{"formula": "tetragonal HfRuGa5", "sg": "P4/mmm, tetragonal", "case": "substitutional scandium on the hafnium site, 1 in 4", "xc": "OFR2", "DOS within ~0.4 eV of E_F [states/eV per atom]": 0.346}
{"formula": "tetragonal MoGeO4", "sg": "I4_1md, tetragonal", "xc": "GGA-PBEsol", "atomic volume [A^3/atom]": 10.4}
{"formula": "monoclinic FeCo4Pd5PtCu", "sg": "Pm, monoclinic", "xc": "EAM (force field)", "atomic volume [A^3/atom]": 13.1}
{"formula": "tetragonal YCo2Si2(100)", "sg": "I4/mmm, tetragonal", "case": "9.6 Å film", "xc": "HSE06 hybrid DFT", "remark": "doubtful: it includes the strain energy of another functional's geometry", "γ_surf [J/m^2]": 2.49}
{"formula": "rhombohedral Fe2Co2Ni(11-20)", "sg": "R3m, rhombohedral", "case": "3.7 Å film", "xc": "HSE06 hybrid DFT", "DOS within ~0.2 eV of E_F [states/eV per atom]": 0.228, "spin polarisation in the vicinity of the Fermi level [%]": -10.62, "largest single-site spin moment (m_max) [μ_B]": 3.325}
{"formula": "MgCd2SeTe2", "sg": "P3m1", "xc": "HSE06 hybrid DFT", "computed largest spacing between adjacent energy levels near the Fermi level [eV]": 1.397, "computed electronic gap between occupied and empty levels [eV]": 1.397}
{"formula": "La2Pd2O5", "sg": "P42/m", "case": "(110) surface, 9.4 Å film", "xc": "r2SCAN meta-GGA", "conduction band minimum below the vacuum level [eV]": 2.25}
{"formula": "tetragonal V6Hg2N", "sg": "P4/mmm, tetragonal", "xc": "GGA-PBEsol", "DOS within ~0.4 eV of E_F [states/eV per atom]": 0.967}
{"formula": "tetragonal CeCoGe3(100)", "sg": "I4mm, tetragonal", "case": "6.4 Å film", "xc": "optPBE-vdW", "workfunction [eV]": 4.16}
{"formula": "monoclinic HfTi2SiO8", "sg": "P2, monoclinic", "xc": "DD-r²SCANH", "computed largest spacing between adjacent energy levels near the Fermi level [eV]": 4.657, "computed electronic gap between occupied and empty levels [eV]": 4.657}
{"formula": "Mg2AuAg", "sg": "Fm-3m", "case": "(110) surface, 4.6 Å film", "xc": "r2SCAN meta-GGA", "remark": "doubtful", "DOS within ~0.2 eV of E_F [states/eV per atom]": 0.532}
{"formula": "triclinic V2OF4", "sg": "P-1, triclinic", "case": "neutral vacancy on the oxygen sublattice, 28-atom cell", "xc": "r²SCAN0", "computed largest spacing between adjacent energy levels near the Fermi level [eV]": 3.652, "computed electronic gap between occupied and empty levels [eV]": 3.652, "net spin magnetisation per cell [μ_B]": 18, "largest single-site spin moment (m_max) [μ_B]": 2.401}
{"formula": "tetragonal GdB4", "sg": "P4/mbm, tetragonal", "case": "substitutional gallium on the boron site (site 3 of 3), 1 in 32", "xc": "GGA-PBEsol", "substitution energy [eV]": 2.94}
{"formula": "AlZn5SeTe5", "sg": "P1", "case": "far pair", "xc": "OFR2", "remark": "doubtful: it includes the strain energy of another functional's geometry", "energy change ΔE on forming the pair from isolated defects [eV]": 0.107}
{"formula": "Na2UO4", "sg": "Pbam", "case": "(100) surface, 11.4 Å film", "xc": "HSE06 hybrid DFT", "⟨d_NN⟩ [angstrom]": 2.096, "slab thickness d between the centres of the outermost atoms [angstrom]": 10.68, "shortest interatomic distance d_min [angstrom]": 1.863}
{"formula": "TiAuAl", "case": "(11-20) thin film, about 11 Å thick, with Ga for the outermost Al", "xc": "HISS", "magnetic moment per atom [μB/atom]": 0.45}
{"formula": "Al5P3Sb2", "sg": "Imm2", "case": "(100) surface, 8.1 Å film", "xc": "r2SCAN meta-GGA", "conduction band minimum below the vacuum level [eV]": 4.13}
{"formula": "CaNbSi2O7", "sg": "C2", "case": "neutral F interstitial, 33-atom cell, from the pure elements", "xc": "r2SCAN meta-GGA", "formation energy E_f [eV]": -3.81}
{"formula": "CaLaPd4Ge2", "sg": "P-6m2", "case": "(11-20) surface, 10.9 Å film", "xc": "r²SCAN+SOC", "remark": "doubtful: it includes the strain energy of another functional's geometry", "γ_surf [J/m^2]": 1.12}
{"formula": "tetragonal Zr4ZnGa", "sg": "I422, tetragonal", "case": "substitutional aluminum on the gallium site, 1 in 4", "xc": "OFR2", "DOS within ~0.4 eV of E_F [states/eV per atom]": 0.990}
{"formula": "monoclinic In2Au2Sn(010)", "sg": "P2_1/m, monoclinic", "case": "4.7 Å film", "xc": "PET-OMAD-S (machine-learned potential)", "γ_surf [J/m^2]": 0.67}
{"formula": "monoclinic FeNi4Al", "sg": "C2/m, monoclinic", "xc": "EAM (force field)", "atomic volume [A^3/atom]": 11.7}
{"formula": "trigonal Mg3Y3PtCuAl", "sg": "P3, trigonal", "case": "neutral interstitial yttrium, 27-atom cell, from the pure elements", "xc": "GGA-PBEsol", "formation energy E_f [eV]": 2.93}
{"formula": "triclinic Ag4Zn4Al3GaTe12", "sg": "P1, triclinic", "xc": "r2SCAN meta-GGA", "atomic volume [A^3/atom]": 30.0}